At the r²SCAN level, Ag5(PO4)F2 (Amm2) (remark: elastically unstable) shows a C<sub>44</sub> of 12.8 GPa, a C<sub>55</sub> of 6.7 GPa and a C<sub>66</sub> of -21.3 GPa.